DFT results

Compound & Space group & System & Functional & Largest atomic shift in the host crystal [Å] \\
\hline
IrO2 & P42/mnm & neutral C interstitial, 24-atom cell & DFT (PBE) & 1.185 \\